Computed values

cyclo-C(CH2CH2)CHCHCHCH adsorbed on Mo(110) / rev-vdW-DF2 / shortest bond from adsorbate C to surface Mo: 2.24 Å / shortest bond from adsorbate H to surface Mo: 2.12 Å / longest C-C bond length within the adsorbate: 1.54 Å